Formula & Symmetry & Theory & Calculated band gap [eV] \\
\hline
Sn2Ge3Se2Te2S & Cm, #8 & HSE06 & 0.63 \\